According to r2SCAN+rVV10, atomic F adsorbed on GaN(0001), with three Cl for every four top Ga atoms (θ = 0.95 nm⁻²) (remark: not checked against measurements; the slab has an unscreened polarization field; at best metastable, as a reacted form is lower in r2SCAN+rVV10) has an adsorption energy (negative if bound) of -2.53 eV and an adsorption energy (against half a free F2 molecule) of -1.67 eV.

At the HSE06-D3//r2SCAN+rVV10 level, MeOH adsorbed on bare anatase TiO2(101) (coverage 0.86 per nm², intact) shows an adsorption energy (negative if bound) of -1.10 eV.

According to RPA+rSE@PBEsol//r2SCAN+rVV10, NH3 on the bare InP(110) surface (molecular adsorbate, areal density 0.68 nm⁻²) (remark: this method missed its lab check) has an adsorption energy (negative if bound) of -1.18 eV.

According to rev-vdW-DF2//r2SCAN+rVV10, PhSH adsorbed on diamond(100)-(2×1), with one H on each dimer atom (coverage 0.99 per nm², intact) (remark: not checked against measurements) has an adsorption energy (negative if bound) of -0.45 eV.

At the RPBE-D3//r2SCAN+rVV10 level, atomic H adsorbed on amorphous HfO2 with 6.7 F per nm² (coverage 0.84 per nm²) (remark: not checked against measurements; one small patch, and a learned potential made the glass; the surface is metastable, as it has a lower form) shows an adsorption energy (negative if bound) of -0.62 eV and an adsorption energy (against half a free H2 molecule) of 1.67 eV.

At the RPBE//rev-vdW-DF2 level, SiHBr3 adsorbed on Si-terminated TaSi2(10-12) (remark: the same calculation in rev-vdW-DF2 missed its lab check) shows an adsorption energy (negative if bound) of 0.27 eV and a formation energy (against HBr(g), SiH4(g) and H2(g)) of -1.79 eV.

According to HSE06-D3//r2SCAN+rVV10, Hf(NMe2)4 adsorbed on 4H-SiC(0001), with one H on each top Si atom (molecular adsorbate, areal density 1.02 nm⁻²) (remark: not checked against measurements) has an adsorption energy (negative if bound) of -0.80 eV.

At the HSE06-D3//r2SCAN+rVV10 level, SiMe3(OMe) adsorbed on bare α-MoO3(010) (molecular adsorbate, areal density 0.77 nm⁻²) (remark: not checked against measurements; at best metastable, as a reacted form is lower in r2SCAN+rVV10) shows an adsorption energy (negative if bound) of -0.41 eV.

At the rev-vdW-DF2//r2SCAN+rVV10 level, AlHMe2 adsorbed on a free monolayer of MoS2 (molecular adsorbate, areal density 0.72 nm⁻²) (remark: not checked against measurements; counts from the monomer, though the vapour can be largely dimers) shows an adsorption energy (negative if bound) of -0.54 eV.

At the r2SCAN+rVV10 level, SiH2Cl2 over Mo(110) half covered by a (2×1) O adlayer in threefold hollows (molecular adsorbate, areal density 0.89 nm⁻²) (remark: not checked against measurements; at best metastable, as a reacted form is lower in r2SCAN+rVV10) shows an adsorption energy (negative if bound) of -0.57 eV.

According to r2SCAN+rVV10, SOCl2 adsorbate on the (101) surface of α-cristobalite SiO2 with a single silanol coverage of 4.9 per nm² (molecular adsorbate, areal density 0.61 nm⁻²) (remark: this method missed its lab check) has an adsorption energy (negative if bound) of -0.53 eV.

According to rev-vdW-DF2//r2SCAN+rVV10, NH3 on the bare MgO(100) surface (molecular adsorbate, areal density 0.71 nm⁻²) has an adsorption energy (negative if bound) of -0.57 eV.

According to rev-vdW-DF2, NH3* on Si-terminated IrSi(011) (setting with b < a < c) (remark: this method missed its lab check) has an adsorption energy (negative if bound) of -1.26 eV.

At the vdW-DF2 level, SiH2(NHtBu)2 adsorbed on bare Co(0001) (molecular adsorbate, areal density 0.68 nm⁻²) (remark: the same calculation in r2SCAN+rVV10 missed its lab check; at best metastable, as a reacted form is lower in r2SCAN+rVV10) shows an adsorption energy (negative if bound) of -1.18 eV.

At the RPBE//rev-vdW-DF2 level, Al(N(CH3)2)2(acac) adsorbed on Al-terminated RuAl(100) (acac: acetylacetonate) (remark: the same calculation in rev-vdW-DF2 missed its lab check) shows an adsorption energy (negative if bound) of -1.14 eV and a formation energy (against Al(s), CH4(g), H2O(g), NH3(g) and H2(g)) of 7.73 eV.

According to r2SCAN+rVV10, CF2 adsorption on the pristine TiN(111) slab with Ti termination (molecular adsorbate, areal density 1.08 nm⁻²) (remark: this method missed its lab check; the slab's magnetism is unchecked; the slab's magnetism is probably much exaggerated; at best metastable, as a reacted form is lower in r2SCAN+rVV10) has an adsorption energy (negative if bound) of -3.45 eV.

At the RPBE//rev-vdW-DF2 level, AlCl3 adsorbed on Al/Sc-terminated Al3Sc(111) (remark: the same calculation in rev-vdW-DF2 missed its lab check) shows an adsorption energy (negative if bound) of -0.90 eV and a formation energy (against Al(s), HCl(g) and H2(g)) of -3.79 eV.

At the rev-vdW-DF2//r2SCAN+rVV10 level, HNMe2 adsorbed on fluorinated bixbyite Y2O3(111), with 3.1 bridging F per nm² (molecular adsorbate, areal density 0.52 nm⁻²) (remark: not checked against measurements) shows an adsorption energy (negative if bound) of -1.15 eV.

According to r2SCAN+rVV10, Ti(NMe2)4 adsorbed on bare monoclinic ZrO2(-111) (molecular adsorbate, areal density 0.75 nm⁻²) (remark: not checked against measurements) has an adsorption energy (negative if bound) of -3.02 eV.

At the r2SCAN+rVV10//rev-vdW-DF2 level, Al(CH3)3 adsorbed on the Al-terminated (001) face of θ-CuAl2 after preadsorption of 4.1 CH3 species per nm² (simulation cell of 1.46 nm² in the surface plane) (remark: the same calculation in rev-vdW-DF2 missed its lab check on clean surfaces; the surface itself rearranges) shows an adsorption energy (negative if bound) of -1.19 eV and a change in adsorption energy from the clean surface (positive if weaker) of -0.05 eV.

At the rev-vdW-DF2 level, HfCl4 adsorbate on the clean (0001) surface of rhenium (molecular adsorbate, areal density 0.95 nm⁻²) (remark: the same calculation in r2SCAN+rVV10 missed its lab check) shows an adsorption energy (negative if bound) of -2.22 eV.

According to vdW-DF2, H2O adsorbate on the clean (100) surface of nickel (molecular adsorbate, areal density 1.04 nm⁻²) (remark: the same calculation in r2SCAN+rVV10 missed its lab check) has an adsorption energy (negative if bound) of -0.27 eV.

According to r2SCAN+rVV10//rev-vdW-DF2, CO2 on the (10-15) surface of ruthenium precovered with 8.9 oxygen atoms per nm² (simulation cell of 1.35 nm² in the surface plane) (remark: the same calculation in rev-vdW-DF2 missed its lab check on clean surfaces; the search may have missed a lower arrangement of the layer) has an adsorption energy (negative if bound) of -0.50 eV.

At the rev-vdW-DF2 level, C2H2 adsorbed on bare C54-TiSi2(001) (coverage 0.64 per nm², intact) (remark: not checked against measurements; the thin slab distorts; the surface is metastable, as it has a lower form) shows an adsorption energy (negative if bound) of -3.03 eV.